{"compound": "Ba4AsTe3", "space_group": "No. 221", "method": "PET-MAD-S 1.6 (machine-learned potential)", "bulk modulus [GPa]": 33}
{"compound": "NbGe2O6", "space_group": "No. 162", "method": "DFT-PBEsol", "remark": "doubtful: a missing or small moment may come from starting with too little spin, or none", "electronic density of states near the Fermi level (within about 0.2 eV) [states/eV per atom]": 0.331, "isotropic shear modulus μ (Hill approximation) [GPa]": 121.4, "Young's modulus E in the Hill approximation [GPa]": 310.5, "elastic constant C11 [GPa]": 399.8, "elastic constant C12 [GPa]": 172.7, "elastic constant C13 [GPa]": 162.6}
{"compound": "PbCr2MnSe6", "space_group": "No. 146", "method": "BLYP", "magnetization M [μB per atom]": 0.90}
{"compound": "monoclinic Y2O3", "space_group": "C2/m", "system": "+1.5% biaxial strain in the (010) plane", "experiment": "unstrained Y2O3 (Ia-3): band gap 5.6 eV (approximate)", "method": "GW (G0W0@HSE06)", "computed minimum direct energy gap [eV]": 6.285}